Q: What does harmonic transition-state theory on optB88-vdW//rev-vdW-DF2 give for AlBr₂(ads) → AlBr(ads) + Br(ads) on Al-terminated γ-TiAl(110) (remark: the same calculation in rev-vdW-DF2 missed its lab check on barriers)?
A: The log10 of the forward rate constant in s⁻¹ (200 °C) is 9.6, the log10 of the forward rate constant in s⁻¹ (300 °C) is 10.1, the log10 of the forward rate constant in s⁻¹ (400 °C) is 10.4 and the log10 of the backward rate constant in s⁻¹ (300 °C, per site at unit coverages) is 11.6.

Task: estimate the harmonic transition-state theory on RPBE//rev-vdW-DF2 result for the surface reaction AlH(CH₃)₂Br(ads) + TaBr₄(ads) → Ta(CH₃)Br₄(ads) + AlH(CH₃)Br(ads) on Al-terminated Al₃Ta(110) (remark: a lower path, on which other bonds change too, may exist; only an estimate, as no saddle converged).
Answer: log10 of the forward rate constant in s⁻¹ (200 °C, per site at unit coverages) -16.6, log10 of the forward rate constant in s⁻¹ (300 °C, per site at unit coverages) -11.7, log10 of the forward rate constant in s⁻¹ (400 °C, per site at unit coverages) -8.3 and log10 of the backward rate constant in s⁻¹ (300 °C, per site at unit coverages) -4.3

Q: What does harmonic transition-state theory on RPBE//rev-vdW-DF2 give for the CCHCHCCHCO* fragmentation step giving CHCCHCHC* + CO* on an Ir(111) slab?
A: The log10 of the forward rate constant in s⁻¹ (200 °C) is 10.8, the log10 of the forward rate constant in s⁻¹ (300 °C) is 11.3, the log10 of the forward rate constant in s⁻¹ (400 °C) is 11.7 and the log10 of the backward rate constant in s⁻¹ (300 °C, per site at unit coverages) is -0.5.

Task: estimate the harmonic transition-state theory on r²SCAN+rVV10//rev-vdW-DF2 result for the reaction CH2C(O)O* → CH2* + CO2* on Cu(111) (remark: the same calculation in rev-vdW-DF2 missed its lab check on barriers).
Answer: log10 of the forward rate constant in s⁻¹ (200 °C) 1.6, log10 of the forward rate constant in s⁻¹ (300 °C) 3.8, log10 of the forward rate constant in s⁻¹ (400 °C) 5.4 and log10 of the backward rate constant in s⁻¹ (300 °C, per site at unit coverages) 7.2

Task: estimate the harmonic transition-state theory on RPBE//rev-vdW-DF2 result for the dissociation of adsorbed CH₂NH₂ into adsorbed CH₂NH and H on Rh(111).
Answer: log10 of the forward rate constant in s⁻¹ (200 °C) -0.4, log10 of the forward rate constant in s⁻¹ (300 °C) 1.9, log10 of the forward rate constant in s⁻¹ (400 °C) 3.5 and log10 of the backward rate constant in s⁻¹ (300 °C, per site at unit coverages) 2.6

Task: estimate the harmonic transition-state theory on RPBE//rev-vdW-DF2 result for the reaction Ti(NH2)I3* → Ti(NH2)I2* + I* on N/Ti-terminated TiN(100) (remark: no saddle was found on the path).
Answer: log10 of the forward rate constant in s⁻¹ (200 °C) 8.2, log10 of the forward rate constant in s⁻¹ (300 °C) 9.2, log10 of the forward rate constant in s⁻¹ (400 °C) 10.0 and log10 of the backward rate constant in s⁻¹ (300 °C, per site at unit coverages) 11.6

Task: estimate the harmonic transition-state theory on optB88-vdW//rev-vdW-DF2 result for CHC(CH)N* → CHCCH* + N* on the Si-terminated CoSi₂(111) surface (remark: the same calculation in rev-vdW-DF2 missed its lab check on barriers; the surface itself rearranges; a much lower path may exist).
Answer: log10 of the forward rate constant in s⁻¹ (200 °C) -3.1, log10 of the forward rate constant in s⁻¹ (300 °C) -0.2, log10 of the forward rate constant in s⁻¹ (400 °C) 1.9 and log10 of the backward rate constant in s⁻¹ (300 °C, per site at unit coverages) 7.6

Task: estimate the harmonic transition-state theory on RPBE//rev-vdW-DF2 result for the reaction CNC(CH3)NC* → CNC(CH2)NC* + H* on Co(0001).
Answer: log10 of the forward rate constant in s⁻¹ (200 °C) -9.2, log10 of the forward rate constant in s⁻¹ (300 °C) -5.5, log10 of the forward rate constant in s⁻¹ (400 °C) -3.0 and log10 of the backward rate constant in s⁻¹ (300 °C, per site at unit coverages) 0.4

Q: What does harmonic transition-state theory on r²SCAN+rVV10//rev-vdW-DF2 give for the reaction SiF3N(CH3)2* → N(CH3)2* + SiF3* on Si-terminated tetragonal WSi2(112) (remark: the same calculation in rev-vdW-DF2 missed its lab check on barriers)?
A: The log10 of the forward rate constant in s⁻¹ (200 °C) is 4.6, the log10 of the forward rate constant in s⁻¹ (300 °C) is 5.8, the log10 of the forward rate constant in s⁻¹ (400 °C) is 6.8, the log10 of the backward rate constant in s⁻¹ (300 °C, per site at unit coverages) is -1.3 and the log10 of the reaction probability per collision from the gas (300 °C) is -3.9.

Task: estimate the harmonic transition-state theory on optB88-vdW//rev-vdW-DF2 result for the surface reaction Co(TMEDA)Cl₂(ads) + AlH₂(ads) → Co(TMEDA)Cl(ads) + AlH₂Cl(ads) on CoAl(110) with Al/Co termination (tmeda: tetramethylethylenediamine) (remark: the same calculation in rev-vdW-DF2 missed its lab check on barriers; only an estimate, as no saddle converged; further bonds break past the saddle).
Answer: log10 of the forward rate constant in s⁻¹ (200 °C, per site at unit coverages) 4.8, log10 of the forward rate constant in s⁻¹ (300 °C, per site at unit coverages) 6.2, log10 of the forward rate constant in s⁻¹ (400 °C, per site at unit coverages) 7.2 and log10 of the backward rate constant in s⁻¹ (300 °C, per site at unit coverages) -6.6

Q: What does harmonic transition-state theory on r²SCAN+rVV10//rev-vdW-DF2 give for the reaction SiBr2Cl2* → SiBr2Cl* + Cl* on Si-terminated TiSi(210) (axes b < c < a) (remark: the same calculation in rev-vdW-DF2 missed its lab check on barriers; only an estimate, as no saddle converged)?
A: The log10 of the forward rate constant in s⁻¹ (200 °C) is 8.2, the log10 of the forward rate constant in s⁻¹ (300 °C) is 8.9, the log10 of the forward rate constant in s⁻¹ (400 °C) is 9.4, the log10 of the backward rate constant in s⁻¹ (300 °C, per site at unit coverages) is -6.8 and the log10 of the reaction probability per collision from the gas (300 °C) is -2.2.

Q: What does harmonic transition-state theory on optB88-vdW//rev-vdW-DF2 give for the dissociation of adsorbed CH₃CHCH into adsorbed CH₃CCH and H on Ru(0001) (remark: the same calculation in rev-vdW-DF2 missed its lab check on barriers)?
A: The log10 of the forward rate constant in s⁻¹ (200 °C) is 9.4, the log10 of the forward rate constant in s⁻¹ (300 °C) is 10.0, the log10 of the forward rate constant in s⁻¹ (400 °C) is 10.5 and the log10 of the backward rate constant in s⁻¹ (300 °C, per site at unit coverages) is 5.1.

Task: estimate the harmonic transition-state theory on rev-vdW-DF2 result for Mo–OH bond cleavage in adsorbed Mo(OH), giving Mo* + OH*, on Mo(321) (remark: this method missed its lab check on barriers).
Answer: log10 of the forward rate constant in s⁻¹ (200 °C) 8.1, log10 of the forward rate constant in s⁻¹ (300 °C) 8.9, log10 of the forward rate constant in s⁻¹ (400 °C) 9.5 and log10 of the backward rate constant in s⁻¹ (300 °C, per site at unit coverages) 6.8

Q: What does harmonic transition-state theory on RPBE//rev-vdW-DF2 give for the reaction Ta((CH3)3CNH)(NH2)* → Ta((CH3)3CN)(NH2)* + H* on N-terminated ε-TaN(10-11) (remark: the barrier may be too low, as DFT didn't follow the whole path)?
A: The log10 of the forward rate constant in s⁻¹ (200 °C) is 9.1, the log10 of the forward rate constant in s⁻¹ (300 °C) is 10.0, the log10 of the forward rate constant in s⁻¹ (400 °C) is 10.6 and the log10 of the backward rate constant in s⁻¹ (300 °C, per site at unit coverages) is -0.7.

Task: estimate the harmonic transition-state theory on optB88-vdW//rev-vdW-DF2 result for the reaction Rh(Cp)* + H* → Rh* + CpH* on Al/Rh-terminated RhAl(110) (remark: the same calculation in rev-vdW-DF2 missed its lab check on barriers; the saddle has no imaginary mode on a rigid slab; the saddle is only one stage's, and another may be higher; DFT didn't follow the whole path).
Answer: log10 of the forward rate constant in s⁻¹ (200 °C, per site at unit coverages) -6.1, log10 of the forward rate constant in s⁻¹ (300 °C, per site at unit coverages) -2.8, log10 of the forward rate constant in s⁻¹ (400 °C, per site at unit coverages) -0.4 and log10 of the backward rate constant in s⁻¹ (300 °C, per site at unit coverages) 6.7

Task: estimate the harmonic transition-state theory on rev-vdW-DF2 result for Br–H bond scission of HBr* to Br* + H* over the Si termination of Mo₃Si(110) (remark: this method missed its lab check on barriers).
Answer: log10 of the forward rate constant in s⁻¹ (200 °C) 12.6, log10 of the forward rate constant in s⁻¹ (300 °C) 12.5, log10 of the forward rate constant in s⁻¹ (400 °C) 12.5, log10 of the backward rate constant in s⁻¹ (300 °C, per site at unit coverages) 4.8 and log10 of the reaction probability per collision from the gas (300 °C) -0.1

Task: estimate the harmonic transition-state theory on r²SCAN+rVV10//rev-vdW-DF2 result for the CH₃C(CH)O* fragmentation step giving CH₃CO* + CH* on an W(110) slab (remark: the same calculation in rev-vdW-DF2 missed its lab check on barriers).
Answer: log10 of the forward rate constant in s⁻¹ (200 °C) 7.9, log10 of the forward rate constant in s⁻¹ (300 °C) 8.8, log10 of the forward rate constant in s⁻¹ (400 °C) 9.4 and log10 of the backward rate constant in s⁻¹ (300 °C, per site at unit coverages) -0.6

Task: estimate the harmonic transition-state theory on rev-vdW-DF2 result for the reaction AlH(CH3)2* → Al(CH3)2* + H* on Al-terminated θ-CuAl2(001) precovered with 15.7 Al per nm² (1.46 nm² surface supercell) (remark: this method missed its lab check on clean surfaces' barriers; the surface itself rearranges).
Answer: log10 of the forward rate constant in s⁻¹ (200 °C) 9.7, log10 of the forward rate constant in s⁻¹ (300 °C) 10.3, log10 of the forward rate constant in s⁻¹ (400 °C) 10.7, log10 of the backward rate constant in s⁻¹ (300 °C, per site at unit coverages) 11.0 and log10 of the reaction probability per collision from the gas (300 °C) 0.0

Q: What does harmonic transition-state theory on RPBE//rev-vdW-DF2 give for the reaction AlI* → Al* + I* on Al/Ir-terminated IrAl(110)?
A: The log10 of the forward rate constant in s⁻¹ (200 °C) is 3.1, the log10 of the forward rate constant in s⁻¹ (300 °C) is 4.7, the log10 of the forward rate constant in s⁻¹ (400 °C) is 5.8, the log10 of the backward rate constant in s⁻¹ (300 °C, per site at unit coverages) is 10.2 and the log10 of the reaction probability per collision from the gas (300 °C) is 0.0.

Task: estimate the harmonic transition-state theory on RPBE//rev-vdW-DF2 result for the formation of Mo(NH₂)F₅* and H* from Mo(NH₃)F₅* on the Mo/N-terminated β-Mo₂N(001) slab.
Answer: log10 of the forward rate constant in s⁻¹ (200 °C) -0.4, log10 of the forward rate constant in s⁻¹ (300 °C) 2.0, log10 of the forward rate constant in s⁻¹ (400 °C) 3.7 and log10 of the backward rate constant in s⁻¹ (300 °C, per site at unit coverages) -2.3

Task: estimate the harmonic transition-state theory on rev-vdW-DF2 result for the elementary step SiH₂F₂* + * → SiH₂F* + F* on tetragonal MoSi₂(112) with Si termination (remark: this method missed its lab check on barriers).
Answer: log10 of the forward rate constant in s⁻¹ (200 °C) 3.8, log10 of the forward rate constant in s⁻¹ (300 °C) 5.2, log10 of the forward rate constant in s⁻¹ (400 °C) 6.1, log10 of the backward rate constant in s⁻¹ (300 °C, per site at unit coverages) -2.0 and log10 of the reaction probability per collision from the gas (300 °C) -8.0

Task: estimate the harmonic transition-state theory on optB88-vdW//rev-vdW-DF2 result for NHN* → N₂* + H* on Hf/N-terminated HfN(100) (remark: the same calculation in rev-vdW-DF2 missed its lab check on barriers; the program warned about an electronic state).
Answer: log10 of the forward rate constant in s⁻¹ (200 °C) 5.2, log10 of the forward rate constant in s⁻¹ (300 °C) 6.6, log10 of the forward rate constant in s⁻¹ (400 °C) 7.5 and log10 of the backward rate constant in s⁻¹ (300 °C, per site at unit coverages) 1.1

Task: estimate the harmonic transition-state theory on optB88-vdW//rev-vdW-DF2 result for the reaction Sc(acac)3* → Sc(acac)2* + acac* on Al/Sc-terminated Al3Sc(111) (acac: acetylacetonate) (remark: the same calculation in rev-vdW-DF2 missed its lab check on barriers; DFT didn't follow the whole path).
Answer: log10 of the forward rate constant in s⁻¹ (200 °C) 6.9, log10 of the forward rate constant in s⁻¹ (300 °C) 7.9, log10 of the forward rate constant in s⁻¹ (400 °C) 8.7, log10 of the backward rate constant in s⁻¹ (300 °C, per site at unit coverages) 8.3 and log10 of the reaction probability per collision from the gas (300 °C) 0.0

Q: What does harmonic transition-state theory on rev-vdW-DF2 give for the reaction AlHCl2* → AlHCl* + Cl* on Al/Ni-terminated NiAl(110) (remark: this method missed its lab check on barriers; no saddle was found on the path)?
A: The log10 of the forward rate constant in s⁻¹ (200 °C) is 8.5, the log10 of the forward rate constant in s⁻¹ (300 °C) is 9.4, the log10 of the forward rate constant in s⁻¹ (400 °C) is 10.1, the log10 of the backward rate constant in s⁻¹ (300 °C, per site at unit coverages) is 13.1 and the log10 of the reaction probability per collision from the gas (300 °C) is 0.0.

Q: What does harmonic transition-state theory on r²SCAN+rVV10//rev-vdW-DF2 give for the reaction Ni(CH2CHCH2)(Cp)* → Ni(CH2CHCH)(Cp)* + H* on Ni(111) (remark: the same calculation in rev-vdW-DF2 missed its lab check on barriers; the barrier may be too low, as DFT didn't follow the whole path)?
A: The log10 of the forward rate constant in s⁻¹ (200 °C) is 8.2, the log10 of the forward rate constant in s⁻¹ (300 °C) is 8.9, the log10 of the forward rate constant in s⁻¹ (400 °C) is 9.4, the log10 of the backward rate constant in s⁻¹ (300 °C, per site at unit coverages) is -7.3 and the log10 of the reaction probability per collision from the gas (300 °C) is 0.0.

Q: What does harmonic transition-state theory on rev-vdW-DF2 give for the reaction Ti(Cp)* → Ti(cyclo[CCHCHCHCH])* + H* on Si-terminated C49-TiSi2(021) (axes a < c < b) (remark: this method missed its lab check on barriers)?
A: The log10 of the forward rate constant in s⁻¹ (200 °C) is -7.3, the log10 of the forward rate constant in s⁻¹ (300 °C) is -3.8, the log10 of the forward rate constant in s⁻¹ (400 °C) is -1.4 and the log10 of the backward rate constant in s⁻¹ (300 °C, per site at unit coverages) is -1.3.

Q: What does harmonic transition-state theory on rev-vdW-DF2 give for SiHF₃* → SiHF₂* + F* on the Si-terminated NbSi₂(101̄2) surface (remark: this method missed its lab check on barriers)?
A: The log10 of the forward rate constant in s⁻¹ (200 °C) is 8.8, the log10 of the forward rate constant in s⁻¹ (300 °C) is 9.3, the log10 of the forward rate constant in s⁻¹ (400 °C) is 9.7, the log10 of the backward rate constant in s⁻¹ (300 °C, per site at unit coverages) is 8.0 and the log10 of the reaction probability per collision from the gas (300 °C) is -4.0.

Q: What does harmonic transition-state theory on RPBE//rev-vdW-DF2 give for bond cleavage in CH₂C(C)CHCHC* yielding CHCHC* and CH₂CC* on the Sc/Si-terminated (010) facet of ScSi (axes chosen so that c < a < b)?
A: The log10 of the forward rate constant in s⁻¹ (200 °C) is -0.7, the log10 of the forward rate constant in s⁻¹ (300 °C) is 1.7, the log10 of the forward rate constant in s⁻¹ (400 °C) is 3.5 and the log10 of the backward rate constant in s⁻¹ (300 °C, per site at unit coverages) is 1.4.

Task: estimate the harmonic transition-state theory on r²SCAN+rVV10//rev-vdW-DF2 result for CHCHN* → C₂H₂* + N* on the Si-terminated NiSi₂(111) surface (remark: the same calculation in rev-vdW-DF2 missed its lab check on barriers; the surface itself rearranges).
Answer: log10 of the forward rate constant in s⁻¹ (200 °C) -9.6, log10 of the forward rate constant in s⁻¹ (300 °C) -5.6, log10 of the forward rate constant in s⁻¹ (400 °C) -2.9 and log10 of the backward rate constant in s⁻¹ (300 °C, per site at unit coverages) 6.1

Task: estimate the harmonic transition-state theory on rev-vdW-DF2 result for SiCl₃I_ad → SiCl₃_ad + I_ad on PtSi (011) (Si-terminated, axes b < a < c) (remark: this method missed its lab check on barriers).
Answer: log10 of the forward rate constant in s⁻¹ (200 °C) 8.2, log10 of the forward rate constant in s⁻¹ (300 °C) 9.0, log10 of the forward rate constant in s⁻¹ (400 °C) 9.5, log10 of the backward rate constant in s⁻¹ (300 °C, per site at unit coverages) -5.2 and log10 of the reaction probability per collision from the gas (300 °C) -4.0

Task: estimate the harmonic transition-state theory on rev-vdW-DF2 result for the decomposition of the PO adsorbate to O and P adatoms on mixed Ni/Si-terminated NiSi(111) (remark: this method missed its lab check on barriers; no saddle, as the path falls straight to the products).
Answer: log10 of the forward rate constant in s⁻¹ (200 °C) 10.2, log10 of the forward rate constant in s⁻¹ (300 °C) 10.7, log10 of the forward rate constant in s⁻¹ (400 °C) 11.0 and log10 of the backward rate constant in s⁻¹ (300 °C, per site at unit coverages) 3.8